Calculated properties

## Yb2BiO2(AsO4) in Cmc21
DFT-r2SCAN results
calculated energy gap: 0.00 eV

## sodium molybdenum oxide (NaMo₃O₈) in C2/m
DFT-HSE06 results
calculated energy gap: 2.31 eV

## strontium aluminum hafnium oxide (Sr₃Al₂HfO₉) in P-3m1
DFT-r2SCAN results
calculated energy gap: 0.00 eV

## strontium tin sulfide (Sr₃Sn₅S₁₂) in Ia-3d
DFT-HSE06 results
calculated energy gap: 0.00 eV

## C₂₆H₃₂Cl₄N₄O₂Pt in P-1
DFT-HSE06 results
calculated energy gap: 2.64 eV

## magnesium gold nitride (Mg₂AuN) in R-3m
DFT-HSE06 results
calculated energy gap: 0.00 eV

## strontium silver fluoride (SrAgF₅) in C2/c
DFT-HSE06 results
calculated energy gap: 2.02 eV

## lithium magnesium uranium telluride (Li₂MgUTe₄) in P2/m
r2SCAN+rVV10 results
calculated energy gap: 0.00 eV

## Tl2Au2PuSe4 in C2/m
r2SCAN+rVV10 results
calculated energy gap: 0.14 eV

## rubidium neptunium sulfide (Rb₅NpS₆) in C2/m
DFT-HSE06 results
calculated energy gap: 1.83 eV

## silver plutonium bromide (Ag₃PuBr₈) in R-3m
DFT-HSE06 results
calculated energy gap: 0.00 eV

## nickel cobalt manganese telluride (NiCoMnTe₃) in P2₁/m
DFT-HSE06 results
calculated energy gap: 0.00 eV

## Br2 Ca4 Te3 in C2/m
r2SCAN+rVV10 results
calculated energy gap: 2.49 eV

## potassium lead rhodium oxide (K₂PbRh₂O₆) in C2/m
DFT-HSE06 results
calculated energy gap: 2.37 eV

## cesium gold plutonium selenide (CsAuPuSe₃) in Cmcm
DFT-HSE06 results
calculated energy gap: 0.55 eV

## thallium praseodymium samarium selenide (Tl₃PrSm₂Se₆) in C2/m
r2SCAN+rVV10 results
remark: 4f levels left out
calculated energy gap: 1.34 eV

## Cs2RbTl3Cl6 in C2/m
r2SCAN+rVV10 results
calculated energy gap: 3.78 eV

## palladium tin phosphide (PdSnP) in P2₁/c
DFT-HSE06 results
calculated energy gap: 0.00 eV

## B1 Cl5 Sc2 Y2 in C2/m
DFT-HSE06 results
calculated energy gap: 0.00 eV

## potassium nickel neptunium oxide (K₂NiNp₃O₁₂) in C2/m
DFT-HSE06 results
calculated energy gap: 2.72 eV

## KNaS in Pnma
DFT-HSE06 results
calculated energy gap: 3.62 eV

## C1 Cl1 Pu1 in C2/m
DFT-HSE06 results
calculated energy gap: 0.00 eV

## Rb4LiNp3S8 in R-3m
DFT-HSE06 results
calculated energy gap: 0.87 eV

## LaIrSb2 in Cmmm
DFT-HSE06 results
calculated energy gap: 0.00 eV